1. hydroxylated (1̄11)-oriented monoclinic HfO₂ surface with 2.3 × 10¹⁴ terminal and 2.3 × 10¹⁴ bridging OH per cm², band of the bend of OH bonded to two Hf (the highest in wavenumber of 5 such; one mode per cell) at the reacting site before the step O-H* + RuCp2 → O-Ru(C5H5)* + CpH, 1.3 nm² cell: PBEsol (remark: not checked against measurements; rough, from few k-points) IR band intensity per simulation cell (sum over both field directions parallel to the surface) 130 km/mol
2. reaction ScCp3* → ScCp2* + (Cp)* on Sc/Si-terminated ScSi(010) (axes c < a < b): r2SCAN+rVV10//rev-vdW-DF2 (remark: the same calculation in rev-vdW-DF2 missed its lab check; an adsorbate's ring lies on the surface, and has nearly left its metal; only an estimate, as no saddle converged) intrinsic activation energy of the surface step, from the adsorbed reactant 0.04 eV
3. individual W adatom on Pt(111) at +3% (tensile) in-plane biaxial strain: PBEsol (remark: the same calculation in r2SCAN+rVV10 missed its lab check on metal adatoms; the adatom is metastable, as it's lower once it enters or rearranges the surface) energy of adsorption from the free atom (negative for stable adsorption) -7.793 eV
4. MgO in Fm-3m, in tension along [100], other stresses relaxed: r²SCAN (remark: past the first instability in r2SCAN) transverse strain ε_[010] under an applied tensile strain of 10% -1.9 %
5. magnesium substituted for nickel at the (011) twin boundary in MnP-structured NiSi, 3.01 solute atoms per nm²: LAK + Landauer transport (remark: the same calculation in r2SCAN missed its lab check on pure metals' clean boundaries; the solute changed the boundary's structure; may not be converged) increase in resistance-area product over the clean boundary 0.23 fΩ m², specific resistance 2.11 fΩ m², mean electron reflection probability 54.1 %, areal Landauer conductance 0.2562 ×10¹⁵ S/m²
6. GaN, Be-Be pair (Be_Ga–Be_Ga), charge -1, Cs symmetry, atom: the defect's Be with the shorter distance to its nearest N, with 3 N as neighbours: r²SCAN ω_E (stiffest axis, all other atoms clamped) 667 1/cm, Einstein-oscillator wavenumber ν̃_E for one atom vibrating along its second-stiffest axis in an otherwise rigid lattice 645 1/cm, lowest vibrational wavenumber from the single-atom partial Hessian (all other atoms frozen) 450 1/cm
7. α-cristobalite SiO2(101) with 4.9 single silanols per nm², Sb atom (in C6H18SbSi2Sn; bonded to 2 Si and Sn) of the adsorbed product of the step O-SnCl* + Sb(SiMe3)3 → O-Sn(Sb(SiMe3)2)* + SiMe3Cl (earlier: SnCl2 binds at O-H and loses Cl as HCl), coverage 0.61 per nm²: PBEsol ΔSCF on r2SCAN+rVV10 geometries (remark: its lab check passed, but had no case like this; its calibration, in a metal, may not carry over; the product may have lower forms) binding energy E_b of the antimony 3d5/2 level with respect to the vacuum level of the surface without adsorbates (calibrated to one measured line) 532.69 eV
8. BN in F-43m, F on N's site, charge +2: r2SCAN + T-matrix (remark: not checked against measurements; the defect's scattering is probably a little low; a charged defect's resonance can depend on the cell's size) frequency of the lowest phonon-scattering resonance, sharp or broad, determined from scattering phase shifts 6.7 THz
9. H-terminated 4H-SiC(0001) (one H per surface Si atom), band of the Si-H stretch of SiH bonded to three C (4 modes per cell) at the reacting site after the step Si-H* + Hf(NMe2)4 → Si-Hf(NMe2)3* + HNMe2, 1.0 nm² cell: PBEsol (remark: the product may have lower forms) mean length of the bonds involved in the stretch 1.511 Å
10. amorphous In-Zn mixed oxide with a molar In-to-Zn ratio of 5:1, O atom (bonded to 3 In; 3.50 Å from the defect) at an O vacancy holding one H (charge +1; as H on metal; the missing O was bonded to 3 In; nearest metals In at 2.1 Å, In at 2.3 Å, In at 2.4 Å, Zn at 3.1 Å and In at 3.8 Å): r²SCAN (remark: such values missed their lab check; a learned potential made the glass) oxygen-17 quadrupolar coupling C_Q 2.99 MHz, electric-field-gradient (EFG) asymmetry η 0.83
11. polar orthorhombic (Pca21) HfO₂ with La on 6.25% of the cation sites and Ta on 6.25% of the cation sites, clamped to the polar phase's (001) plane at -2% biaxial strain, in its own lowest orientation, one quasi-random Hf28La2Ta2O64 cell: r²SCAN (remark: not checked against measurements) pseudocubic short-axis length 4.968 Å, intermediate pseudocubic lattice parameter 5.168 Å, longest edge of the pseudocubic cell 5.294 Å
12. ruthenium (0001) bearing a complete H adlayer in the fcc positions, N atom (bonded to 2 C and Al) of intact adsorbed Al(NMe2)3, coverage 0.99 per nm²: r2SCAN ΔSCF on r2SCAN+rVV10 geometries (remark: not checked against measurements; a bond of the surface opens) initial-state part of the N 1s shift (relative to N bonded to 2 C and Al in gaseous Al(NMe2)3, after adding the adsorbate-free surface's work function) 0.47 eV